* ordered Sc0.25In0.5Al0.25N in I-4, (100) surface, 12.0 Å thick layer: PBEsol electron affinity 5.1 eV
* Zr2Se in P63/mmc, Cl substituting for Se, 1 in 8: MS-B86bl DOS near EF (about ±0.4 eV) 0.658 states/eV per atom
* ordered HgSe0.5Te0.5 in Pmn21, (100) surface, 13.4 Å thick layer: PBEsol+D3 ionization potential 5.0 eV
* CaCuO2 in P4/mmm, Na substituting for Cu, 1 in 8: r2SCAN+SOC DOS near EF (about ±0.4 eV) 0.151 states/eV per atom
* ordered Ga0.6Al0.4As0.6P0.2Sb0.2 in C2: HSE06 volumetric mass density 4.528 g/cm3, average nearest-neighbor distance ⟨dNN⟩ 2.453 Å, unit cell dimension a 5.728 Å, cell parameter along the b axis 28.64 Å, length of lattice vector c 5.727 Å, angle between the a and c axes of the conventional cell 90.02 degrees
* Ir3Al4 in R-3m, (0001) surface, 20.2 Å thick layer: PBEsol DOS near EF (about ±0.2 eV) 0.438 states/eV per atom
* Ba2CdSb2 in Cmc21, (100) surface, 4.9 Å thick layer: HSE06 calculated E_gap 1.6 eV
* Ga5AlSb6 in Pmm2, Zn substituting for Ga (site 2 of 3), 1 in 10: HSE06 calculated maximum bandgap in the neighbourhood of the Fermi energy 0.801 eV, calculated HOMO-LUMO gap 0.000 eV